First-principles data

1. non-crystalline In–Ga–Zn oxide with [In]:[Ga]:[Zn] = 1:3:6, Zn atom (neighbours O at 1.91, 1.96, 1.98 and 1.99 Å; nearest metal Zn at 2.71 Å; 2.54 Å from the defect) at interstitial H (charge +1; as a hydroxyl; nearest metals Zn at 2.5 Å, Zn at 2.5 Å, Zn at 2.6 Å, Ga at 3.1 Å and In at 3.6 Å): DFT (r2SCAN) (remark: such values missed their lab check; a learned potential made the glass; includes a lasting rearrangement of the glass) ⁶⁷Zn NMR quadrupolar coupling parameter C_Q 32.1 MHz, electric-field-gradient (EFG) asymmetry η 0.27